DFT results

According to MACE-MPA-0 (machine-learned potential), SnHfS4 (Cmmm) has a mean atomic volume of 23.0 A^3/atom.